DFT results

Formula; Space group; Theory; Formation energy [eV/atom]
Li3CoMn2O6; C2; r2SCAN+U; -2.00
SrPd2Sb; Pnma; DFT-r2SCAN; -0.84